Calculated properties

When an N atom (in C4H14N3Zr; bonded to 2 C and Zr; one of 2 alike) of the adsorbed product of the step N-Zr(NMe2)3* + NH3 → N-Zr(NH2)(NMe2)2* + HNMe2 (earlier: Zr(NMe2)4 binds at N-H and loses NMe2 as HNMe2) on (0001) surface of β-Si₃N₄ with NH₂ and NH coverages of 6.0 and 6.0 nm⁻² (adsorbed at a surface density of 0.67 × 10¹⁴ per cm²) is calculated with PBEsol ΔSCF on r²SCAN+rVV10 geometries (remark: not checked against measurements; the product may have lower forms), the N 1s core-level shift relative to N bonded to 2 C and Zr in gas-phase Zr(NMe2)4 is -1.66 eV. When an N atom (in C4H12N2Si; bonded to 2 C and Si; N-C 1.45 Å, N-Si 1.69 Å) of the adsorbed product of the step O-SiH(NMe2)2* + H → O-SiH(NMe2)(NMeCH2)* + H2 (earlier: SiH(NMe2)3 binds at O-H and loses NMe2 as HNMe2) on α-cristobalite SiO2(101) with 4.9 single silanols per nm² (coverage 0.61 per nm²) is calculated with PBEsol ΔSCF on r²SCAN+rVV10 geometries (remark: not checked against measurements; the product may have lower forms), the N 1s core-electron binding energy shift (ΔCEBE) from N attached to 2 C and one Si in gaseous (Me2N)3SiH is 0.36 eV. We ran PBEsol ΔSCF on r²SCAN+rVV10 geometries on an N atom (bonded to 2 C and Zr, and to Ir of the surface; one of 2 alike) of intact adsorbed Zr(NMe2)4 on bare Ir(111) slab (adsorbed at a surface density of 0.98 × 10¹⁴ per cm²) (remark: not checked against measurements) and found that its N 1s core-electron binding energy shift ΔCEBE relative to N with 2 C and Zr as bonded neighbours in Zr(NMe2)4 vapour, after adding the work function of the surface without the adsorbate is 0.78 eV. When a substitutional P impurity at the N site in aluminum nitride (charge 0, atom: N with 4 Al at 1.90 to 1.91 Å, 4.9 Å from the defect) is calculated with r²SCAN ΔSCF (remark: such values missed their lab check), the N 1s core-electron binding energy shift (ΔCEBE) relative to the pristine lattice is 0.15 eV, the initial-state term of ΔE_B(N 1s) (defective minus perfect crystal) is 0.23 eV and the final-state relaxation contribution to the N 1s BE shift from the perfect-lattice value is -0.08 eV. We ran HSE06 ΔSCF on r²SCAN+rVV10 geometries on an N atom (bonded to 2 C and Sn, and to Hf of the surface) of intact adsorbed Sn(NMe2)4 on OH-terminated amorphous HfO₂ (6.7 OH nm⁻²) (adsorbed at a surface density of 0.84 × 10¹⁴ per cm²) (remark: not checked against measurements; one small patch, and a learned potential made the glass; at best metastable, as a reacted form is lower; a bond of the surface opens) and found that its N 1s binding energy shift with respect to N bound to 2 C and one Sn in gas-phase TDMASn is -0.06 eV. When N on Si's site next to N on Si's site in diamond cubic Si (Fd-3m) (charge 0, atom: N with 3 Si at 1.83 Å, part of the defect) is calculated with r²SCAN ΔSCF (remark: such values missed their lab check; one k-point can split like atoms by about 0.3 eV), the N 1s core-level binding energy shift relative to substitutional N on the Si site in charge state -1 is 0.64 eV, the initial-state contribution to the N 1s core-level shift relative to substitutional N on the Si site in charge state -1 is 0.47 eV and the final-state contribution to the N 1s core-level shift relative to N on the Si site in charge state -1 is 0.17 eV. When Si on Ga's site next to interstitial F in wurtzite GaN (P63mc) (charge 0, atom: N with 1 Si at 1.83 Å, 3 Ga at 1.95 to 2.09 Å and 1 F at 2.30 Å, 1.8 Å from the defect) is calculated with r²SCAN ΔSCF (remark: such values missed their lab check), the N 1s core-electron binding energy shift (ΔCEBE) relative to the pristine lattice is 0.06 eV, the initial-state term of ΔE_B(N 1s) (defective minus perfect crystal) is -0.05 eV and the final-state relaxation contribution to the N 1s BE shift from the perfect-lattice value is 0.11 eV. When a N interstitial defect in m-zirconium oxide (charge +1, atom: N with 2 O at 1.46 to 1.51 Å and 2 Zr at 2.16 to 2.47 Å, part of the defect) is calculated with HSE06 ΔSCF on r²SCAN geometries (remark: such values missed their lab check), the N 1s core-level binding energy shift relative to substitutional N on the O site in charge state -1 is 5.54 eV. When an N atom (bonded to 1 N at 1.55 Å and 2 Si at 1.69 to 1.78 Å; 0.0 Å from the defect's centre; 5.3 Å into the amorphous Si3N4 from the interface) at an N dangling bond (backed by two Si) (charge +1; 5.3 Å into the amorphous Si3N4 from the interface) in a stack of Si₃N₄ with an overlayer of SiO₂ (model 2) is calculated with r²SCAN ΔSCF on HSE06 geometries (remark: atoms' shifts narrowly missed their lab check; one small model of the interface), the N 1s core-level shift (CLS) referenced to the same atom in the defect-free cell is 1.96 eV. When an N atom (in C6H18N3Sn; bonded to 2 C and Sn) of reacted Sn(NMe2)4 (split into C6H18N3Sn (on Ti) and C2H6N (on Ti)) on bare TiN(100) (coverage 0.86 per nm²) is calculated with r²SCAN ΔSCF on r²SCAN+rVV10 geometries (remark: not checked against measurements; other products may be lower; the hole is probably overscreened in this small cell; a charge-transfer final state, so the main line may lie higher), the N 1s core-level shift (CLS) from N bonded to 2 C and one Sn in the isolated Sn(NMe2)4 molecule, aligned to the vacuum level by adding the adsorbate-free slab's work function is -2.14 eV and the final-state (screening) part of the N 1s shift (relative to N bonded to 2 C and Sn in gaseous Sn(NMe2)4, after adding the adsorbate-free surface's work function) is -1.42 eV. When an N atom (in C6H18N3Si; bonded to 2 C and Si, and to Ru of the surface; one of 2 alike) of reacted SiH(NMe2)3 (split into C6H18N3Si (on Ru) and H (on Ru)) on bare Ru(0001) slab (adsorbed at a surface density of 0.99 × 10¹⁴ per cm²) is calculated with r²SCAN ΔSCF on r²SCAN+rVV10 geometries (remark: not checked against measurements; other products may be lower), the ΔE_B(N 1s) relative to gas-phase 3DMAS (N bound to 2 C and Si), with Φ of the adsorbate-free surface added to the adsorbate's E_B is 0.34 eV, the initial-state part of the N 1s shift (relative to N bonded to 2 C and Si in gaseous SiH(NMe2)3, after adding the adsorbate-free surface's work function) is 2.99 eV and the final-state (screening) part of the N 1s shift (relative to N bonded to 2 C and Si in gaseous SiH(NMe2)3, after adding the adsorbate-free surface's work function) is -2.65 eV. When an N atom (bonded to 2 C) of intact adsorbed 1,2,4-triazole on O-covered Mo(110) (0.50 ML, threefold sites, 2×1) (adsorbed at a surface density of 0.89 × 10¹⁴ per cm²) is calculated with RPBE ΔSCF on r²SCAN+rVV10 geometries (remark: not checked against measurements), the core-level N 1s binding-energy shift (relative to N bonded to 2 C in gaseous triazole, after adding the adsorbate-free surface's work function) is -0.97 eV. When an N atom (bonded to 3 H, and to Al of the surface) of intact adsorbed NH3 on clean (0001) face of Al₂O₃ in the alpha phase (adsorbed at a surface density of 0.73 × 10¹⁴ per cm²) is calculated with r²SCAN ΔSCF on r²SCAN+rVV10 geometries (remark: not checked against measurements), the XPS chemical shift of N 1s vs. N bonded to 3 H in NH₃(g) is 1.84 eV, the initial-state term of ΔE_B(N 1s) relative to N attached to 3 H in NH₃ gas is 2.97 eV and the core-hole screening part of the N 1s CLS relative to N coordinated to 3 H in an isolated NH₃ molecule is -1.13 eV. We ran r²SCAN ΔSCF on r²SCAN+rVV10 geometries on an N atom (bonded to 2 C and Si) of intact adsorbed SiH3(NiPr2) on bare MgO(100) surface (adsorbed at a surface density of 0.71 × 10¹⁴ per cm²) (remark: not checked against measurements) and found that its ΔE_B(N 1s) relative to gaseous SiH₃(NiPr₂) (reference N bound to 2 C and Si) is -1.32 eV, its initial-state part of the N 1s shift (relative to N bonded to 2 C and Si in gaseous SiH3(NiPr2)) is -0.15 eV and its final-state (screening) part of the N 1s shift (relative to N bonded to 2 C and Si in gaseous SiH3(NiPr2)) is -1.17 eV. We ran HSE06 ΔSCF on r²SCAN geometries on N on O's site next to a vacancy of O in cubic Y2O3 (Ia-3) (charge -1, atom: N with 4 Y at 2.22 to 2.31 Å, part of the defect) (remark: such values missed their lab check) and found that its N 1s core-level binding energy shift relative to substitutional N on the O site in charge state -1 is 0.03 eV.